{"compound": "NiRhF6", "space_group": "R-3", "method": "sX-LDA", "calculated energy band gap [eV]": 2.75}
{"compound": "Mg2Zn3CdS2Se4", "space_group": "P1", "method": "HSE06", "calculated energy band gap [eV]": 2.85}
{"compound": "YPt2NiB", "space_group": "P4/mmm", "method": "HISS", "calculated energy band gap [eV]": 0.00}
{"compound": "ordered Si0.5Sn0.5", "space_group": "R-3m", "system": "-0.5% uniaxial strain along [0001]", "method": "HSE06", "calculated energy band gap [eV]": 0.00}
{"compound": "Hf4CoP", "space_group": "I422", "method": "r²SCAN", "calculated energy band gap [eV]": 0.00}
{"compound": "Y2Zr2Ag", "space_group": "I4/mmm", "method": "r²SCAN", "calculated energy band gap [eV]": 0.00}
{"compound": "PtNiS4", "space_group": "C2/m", "method": "HISS+SOC", "calculated energy band gap [eV]": 0.00}
{"compound": "Ru3Zn", "space_group": "P-6m2", "method": "MVS", "calculated energy band gap [eV]": 0.00}
{"compound": "WFe2Ni", "space_group": "P4/mmm", "system": "at 2.5 GPa", "method": "r²SCAN", "calculated energy band gap [eV]": 0.00}
{"compound": "TiSiC2", "space_group": "P63mc", "system": "-1.5% biaxial strain in the (10-10) plane", "method": "DD-r2SCANH", "calculated energy band gap [eV]": 1.55}
{"compound": "Ag3ZrF7", "space_group": "Cm", "method": "PBE0", "calculated energy band gap [eV]": 4.26}
{"compound": "Li2NaTa3O9", "space_group": "P-3m1", "method": "HSE06", "calculated energy band gap [eV]": 3.72}